Q: What does r²SCAN give for SnTi2In3O6 (C2/m)?
A: The ΔE_f is -1.6 eV per atom.

Task: estimate the PET-OMAD-S (machine-learned potential) result for Ta2BP (P6_3/mmc).
Answer: lowest zone-center optical phonon frequency (negative if imaginary) 95.29 1/cm

Task: estimate the r²SCAN result for the (110) facet of Cu2HfSc3 (P4/mmm) (d_slab = 9.0 Å).
Answer: average nearest-neighbor distance 2.693 Å, separation of the film's two opposite outermost atomic planes 7.125 Å and minimum interatomic distance 2.623 Å

Q: What does rev-vdW-DF2 give for neutral Rh on the Pt site (RhPt) in Pt2Rh4Sc2B (I4/mmm) (36-atom simulation cell, with respect to the elemental phases) (remark: doubtful: it includes the strain energy of another functional's geometry)?
A: The E_form is 0.5 eV.

Q: What does evGW@r²SCAN give for substitutional Ge on the C site (GeC) in CrRbC2O6 (R-3) (1/8 substitution)?
A: The calculated largest gap near E_F is 6.326 eV and the calculated energy of the lowest unoccupied state relative to the highest occupied state is 6.326 eV.

Task: estimate the optB88-vdW result for the (10-11) facet of Zn2Pt3Ti2 (R-3m) (d_slab = 11.2 Å).
Answer: electron work function 3.6 eV

Task: estimate the vdW-DF2 result for Mg4La4N4S3O (Cm) (remark: doubtful).
Answer: directionally averaged hole effective mass (harmonic mean) 1.531 m0

Q: What does r²SCAN give for the (100) surface of AgAl (C2/m) (8.2 Å film) (remark: doubtful)?
A: The N(E) within ~0.2 eV of E_F is 0.294 states/eV per atom.

Q: What does HISS give for substitutional P on the O site (PO) (site 2 of 3) in PbTiO3 (lead titanate) (C2/c) (1/24 substitution)?
A: The calculated energy of the lowest unoccupied state relative to the highest occupied state is 1.869 eV, the total magnetization of the cell is 1 μ_B and the maximum local spin moment is 0.473 μ_B.

Task: estimate the HSE06 result for substitutional I on the Te site (ITe) in Sc2TeSe (R3m) (x_I = 25%).
Answer: N(E) within ~0.4 eV of E_F 0.368 states/eV per atom

Q: What does HSE06 give for a slab model of the (100) surface of In4ScN5 (approx. thickness: 7 Å, orientation: {310} (parent cubic basis))?
A: The EA is 4.1 eV.

Q: What does HSE12 give for the (010) facet of Pt2CoGe4 (C2/m) (d_slab = 8.3 Å)?
A: The calculated band gap E_g is 0.0 eV.